SevenNet-0 (machine-learned potential) predicts that Co-site Ni in tetragonal Al5Co2Ti (space group I4/mmm, No. 139) (substituted fraction x = 1/8) has an energy of substitution of -0.16 eV.
HSE predicts that a tetragonal Ti4NO(110) slab (space group I41md, No. 109) (film thickness 12.3 Å) has a calculated band gap Eg of 0.00 eV.